We ran GGA-PBE on Sn$_{3}$Si$_{4}$Ge$_{7}$ (No. 160) and found that its lattice parameter along the a axis is 4.145 Å, its c is 71.20 Å, its density is 4.595 g/cm³, its mean nearest-neighbour (NN) spacing is 2.476 Å, its d$_{min}$(Ge–first shell) is 2.412 Å and its longest Ge–neighbour distance in the first coordination sphere is 2.683 Å. When SnPb2Ge3 (I-4m2) (+1.5% biaxial strain in the (001) plane) is calculated with GGA-PBE, the lattice parameter along the a axis is 4.565 Å, the c is 18.86 Å, the density is 6.348 g/cm³, the mean nearest-neighbour (NN) spacing is 2.761 Å, the d$_{min}$(Pb–first shell) is 2.788 Å and the longest Pb–neighbour distance in the first coordination sphere is 2.793 Å.